With r²SCAN, we obtain for Ta2Ni2Ru (P4/mbm, tetragonal) an interband imaginary permittivity ε″ at 0.5 eV of 63, an interband imaginary permittivity ε″ at 0.75 eV of 50, an interband imaginary permittivity ε″ at 1 eV of 37, an interband imaginary permittivity ε″ at 1.25 eV of 26, an interband imaginary permittivity ε″ at 1.5 eV of 22 and an interband imaginary permittivity ε″ at 2 eV of 23.

Calculations on C8N4S3 (P2_1/c, monoclinic) with HSE06 yield a calculated smallest valence-to-conduction band separation at the same k-point of 2.34 eV and a calculated SOC-corrected band gap of 2.34 eV.

Calculations on LaPd6In6 (Immm, orthorhombic) with r²SCAN yield an EFG Vzz (La) of -7.18 ×10²¹ V/m², an electric field gradient asymmetry η at the lanthanum nucleus of 0.29, an unsigned quadrupole coupling constant (QCC) of La of 35.8 MHz and a position of the highest-frequency peak in the lanthanum NQR spectrum of 7.60 MHz.

With r2SCAN+rVV10, we obtain for SrAg2IrBr8 (P2/m) a calculated SOC-corrected band gap of 0.00 eV.

With r²SCAN, we obtain for Sc3AuN (Pm-3m, cubic) a ħω_p (intraband, unscreened) of 2.45 eV, a lowest volume plasmon energy Ep of 12.61 eV, a solar-weighted absorptance of an optically thick sample of 56 %, a T_lum (film thickness 10 nm) of 27 % and a mean imaginary part of the interband dielectric function from 800 to 2500 nm of 17.

With r²SCAN, we obtain for Y2Fe3Al (P6_3/mmc, hexagonal) an absorption cross section per particle volume (C_abs/V) for a small sphere immersed in water, 400 to 700 nm of 15 μm²/μm³ and an absorption cross section per particle volume (C_abs/V) for a small sphere immersed in water, 700 to 1350 nm of 4.3 μm²/μm³.

Calculations on ScCo2Si4 (Pnma, orthorhombic) with r²SCAN yield an atomic volume of 13 Å³/atom.

With r²SCAN, we obtain for Zn2Sn3O8 (P6_3mc, hexagonal) an E above hull of 84 meV atom⁻¹, a cohesive energy of 4.44 eV/atom, a calculated density of 6.49 g/cm³ and a spin-orbit-corrected formation energy per atom of -1.708 eV/atom.